Computed values

Task: estimate the PBEsol result for La₂AlLuO₆ (Pm).
Answer: ⟨d_NN⟩ (Al site, 7-fold coordination) 2.260 Å